First-principles data

When CsHf6O2N7 [C2/m] is calculated with r²SCAN+rVV10, the shear modulus is 37 GPa and the Young's modulus is 97 GPa.

When Sc6HfZr2 [Amm2] is calculated with PBEsol, the shear modulus is 40 GPa and the Young's modulus is 101 GPa.

When rhombohedral sodium aluminum tin phosphide NaAlSnP2 [#160] is calculated with r²SCAN+rVV10, the shear modulus is 28 GPa and the Young's modulus is 70 GPa.

We ran PBEsol on Sr2MgOsSi2 [P4/nmm] and found that its shear modulus is 38 GPa and its Young's modulus is 92 GPa.

We ran r2SCAN on DyRuSi2 [Pbcm] and found that its shear modulus is 64 GPa and its Young's modulus is 167 GPa.

We ran PBEsol on Fe3Co3B2Sb [P42/mcm] and found that its shear modulus is 71 GPa and its Young's modulus is 185 GPa.

When rhombohedral Hf8B4O3 [#166] is calculated with r2SCAN, the shear modulus is 100 GPa and the Young's modulus is 251 GPa.

We ran r2SCAN on orthorhombic intermetallic Hf15Ga5Sn4 [#63] and found that its shear modulus is 74 GPa and its Young's modulus is 186 GPa.

When La4SiTe3 [Pm-3m] is calculated with r²SCAN+rVV10, the shear modulus is 32 GPa and the Young's modulus is 82 GPa.

We ran PBEsol on cubic Ta4C3N [#221] and found that its shear modulus is 216 GPa and its Young's modulus is 536 GPa.

When triclinic zirconium vanadium bromide Zr6VBr11 [#2] is calculated with r²SCAN+rVV10, the shear modulus is 15 GPa and the Young's modulus is 36 GPa.

When orthorhombic thorium silicide Th3Si4 [#71] is calculated with r2SCAN, the shear modulus is 52 GPa and the Young's modulus is 133 GPa.